First-principles data

DFT-r2SCAN gives Sr(ClO$_3$)$_2$ (strontium chlorate) in Fdd2 a m$_e$* of 2.50 mₑ. r2SCAN+rVV10 predicts that C$_{20}$H$_{16}$N$_2$O$_2$ in P-1 has a m$_e$* of 4.20 mₑ. r2SCAN+rVV10 gives BaCuLaS$_3$ in Cmcm a m$_e$* of 0.65 mₑ. r2SCAN+rVV10 predicts that C$_{15}$H$_{10}$BrClO$_3$ in P-1 has a m$_e$* of 8.90 mₑ. r2SCAN+U+rVV10 gives AgBr$_8$Co$_2$Cs$_3$ in P-3m1 a m$_e$* of 5.80 mₑ. DFT-r2SCAN gives AcGaHfO5 in C2/c a m$_e$* of 0.41 mₑ. DFT-r2SCAN predicts that CeY2PuO8 in Pmmm has a m$_e$* of 7.70 mₑ. DFT-r2SCAN gives Bi$_3$CuS$_5$ in C2/m a m$_e$* of 0.36 mₑ. DFT-r2SCAN predicts that Ba$_3$InO$_9$Ru$_2$ in P6$_3$/mmc has a m$_e$* of 18.00 mₑ. DFT-r2SCAN predicts that CaCuF$_5$ in P2$_1$/c has a m$_e$* of 5.50 mₑ. r2SCAN+U gives triclinic Na2CoSi4O10 in P-1 a m$_e$* of 2.20 mₑ. r2SCAN+U gives BaCl$_6$NaU in P-31c a m$_e$* of 7.20 mₑ. DFT-r2SCAN predicts that pyrochlore Ca$_2$O$_7$Ru$_2$ has a m$_e$* of 1.30 mₑ. DFT-r2SCAN predicts that F$_8$RbTc in P4/nmm has a m$_e$* of 11.00 mₑ. DFT-r2SCAN gives HfO2 in Pbcn a m$_e$* of 1.10 mₑ. DFT-r2SCAN gives AlLa$_2$MnS$_6$ in P2$_1$/c a m$_e$* of 6.50 mₑ. DFT-r2SCAN gives GeLi$_4$O$_6$Ru in C2 a m$_e$* of 3.60 mₑ. r2SCAN+rVV10 gives CsPuS$_2$ in R-3m a m$_e$* of 9.60 mₑ. DFT-r2SCAN predicts that Cu$_2$Na$_2$NpSe$_4$ in C2/m has a m$_e$* of 4.40 mₑ. r2SCAN+rVV10 gives Tl5GaCl8 in F-43m a m$_e$* of 2.10 mₑ. DFT-r2SCAN gives La2SeF4 in P42/mnm a m$_e$* of 2.50 mₑ. r2SCAN+rVV10 gives Ag$_2$Br$_4$Ge in Fdd2 a m$_e$* of 0.43 mₑ. r2SCAN+rVV10 gives S$_2$Sb in C2/m a m$_e$* of 0.53 mₑ. r2SCAN+rVV10 predicts that RbSnF3 in Pmmn has a m$_e$* of 0.86 mₑ.